At the r2SCAN level, CsLiHg₄Bi₂ (P3m1) shows an average volume per atom of 32.7 Å³/atom.
At the r2SCAN level, LaScPd₂InGa (P2₁/m) shows an average volume per atom of 21.3 Å³/atom.
At the HSE06 level, SrPbCo₄C₄ (I422) shows an average volume per atom of 15.7 Å³/atom.
According to MACE-MPA-0 (machine-learned potential), B₅Al₃PSb₇ (Pmm2) (-1.6% uniaxial strain parallel to [100]) has an average volume per atom of 21.0 Å³/atom.